r2SCAN+rVV10 gives the etch step (*Si)GeH(OH)2 → *SiH + Ge(OH)2(g) (Ge(OH)2 leaving) on Si(111), with one H on each top Si atom (1.15 nm² cell) a length of the new Si-H bond in the product of 1.50 Å.